HF attack on a SiH(GeH$_3$)(OH)-GeH$_3$ cluster representing SiGe with Si–Ge bond rupture in aqueous medium, 3 additional explicit H₂O, etchant at 1 mol L⁻¹, alternative pathway (associative) rather than the lowest found by r2SCAN-D4/SMD//B3LYP-D4 (remark: this method missed its lab check; a structure keeps a stray imaginary mode; ωB97M-V's barriers for Ge and SiGe are far above those from measured etch rates) -> Gibbs free energy barrier at 25 °C (largest rise from the reactants or any preceding minimum) 75.1 kJ mol⁻¹
wet chemical oxidation of the Si-Si bond of Si(OH)$_3$-SiH$_3$ (Si cluster model) with aqueous H$_2$O$_2$, 6 additional explicit water molecules, 1 M etchant, stepwise oxidation by ωB97M-V/C-PCM//B3LYP-D4 (remark: this method missed its lab check) -> Gibbs free energy barrier at 25 °C (largest rise from the reactants or any preceding minimum) 99.1 kJ mol⁻¹, per-bond log10 TST rate (rate in s⁻¹) for 1 M etchant at T = 25 °C -4.6
Si-Ge bond oxidation in SiGe (modeled as a SiH(GeH$_3$)$_2$-GeH$_3$ cluster) by peracetic acid (PAA) in aqueous solution, concerted oxidation pathway, an alternative to the lowest one located, 3 additional explicit waters, etchant concentration 1 mol/L by ωB97M-V/SMD//B3LYP-D4 (remark: this method missed its lab check; ωB97M-V's barriers for Ge and SiGe are far above those from measured etch rates) -> Gibbs free energy barrier at 25 °C (largest rise from the reactants or any preceding minimum) 123.8 kJ mol⁻¹
combined attack of HF and H$_3$O⁺ on a Si(OH)F$_2$-OSiH$_3$ cluster representing SiO$_2$ with Si–O bond rupture in aqueous medium, 3 additional explicit water molecules, 1 M preassociated etchant, associative pathway by ωB97M-V/SMD//B3LYP-D4 (remark: this method missed its lab check) -> Gibbs free energy barrier at 25 °C (largest rise from the reactants or any preceding minimum) 45.9 kJ mol⁻¹, common logarithm of the transition-state theory (TST) rate per bond per second with 1 molar pre-associated etchant at 25 °C 4.8
aqueous oxidation of the Si-Si bond of SiH2(OH)-SiH2CH3 (a cluster model of carbon-doped silicon) by H2O2, concerted oxidation pathway, an alternative to the lowest one located, 3 additional explicit waters, etchant concentration 1 mol/L by PBE0-D3(BJ)/SMD//B3LYP-D4 (remark: this method missed its lab check) -> Gibbs free energy barrier at 25 °C (largest rise from the reactants or any preceding minimum) 107.4 kJ mol⁻¹
HF attack on the germanium model cluster Ge(GeH$_3$)F$_2$-GeH$_3$ with Ge–Ge bond rupture in aqueous solution, 3 additional explicit water molecules, 1 M etchant, direct pathway without adduct formation by PBE0-D3(BJ)/SMD//B3LYP-D4 (remark: this method missed its lab check; ωB97M-V's barriers for Ge and SiGe are far above those from measured etch rates) -> Gibbs free energy barrier at 25 °C (largest rise from the reactants or any preceding minimum) 149.5 kJ mol⁻¹, per-bond log10 TST rate (rate in s⁻¹) for 1 M etchant at T = 25 °C -13.4
cleavage of the SiF-Si bond beneath the dimer of the H-capped Si9 cage model of Si(100) by HF$_2$⁻ in water, 3 additional explicit H₂O, etchant at 1 mol L⁻¹, alternative pathway (associative) rather than the lowest found by ωB97M-V/C-PCM//B3LYP-D4 (remark: this method missed its lab check; rough, as a constrained structure stands in for a saddle) -> Gibbs free energy barrier at 25 °C (largest rise from the reactants or any preceding minimum) 72.3 kJ mol⁻¹
NH$_3$ attack on the germanium model cluster GeH$_2$(GeH$_3$)-GeH$_3$ with Ge–Ge bond rupture in aqueous solution, 3 additional explicit water molecules, 1 M etchant, direct pathway without adduct formation by PBE0-D3(BJ)/SMD//B3LYP-D4 (remark: this method missed its lab check; ωB97M-V's barriers for Ge and SiGe are far above those from measured etch rates) -> Gibbs free energy barrier at 25 °C (largest rise from the reactants or any preceding minimum) 152.9 kJ mol⁻¹, per-bond log10 TST rate (rate in s⁻¹) for 1 M etchant at T = 25 °C -14.0